Computed values

compound & space group & theory & result & measured \\
\hline
orthorhombic KCN & Pmmn, orthorhombic & hybrid DFT (HSE06) & B_0 16 GPa & KCN (cubic, Fm-3m): bulk modulus 14.3 GPa (single crystal, 298 K, derived from single-crystal elastic constants) \\
monoclinic BiBaO₃ & C2/m, monoclinic & DFT (r2SCAN) & calculated bandgap 0.25 eV & - \\
rhombohedral FeHf₂N & R3m, rhombohedral & MACE-MPA-0 (machine-learned potential) & average volume per atom 14.2 A^3/atom & - \\
CBr2O4 & Pna21 & rMS-RPBEl & calculated bandgap 2.53 eV & - \\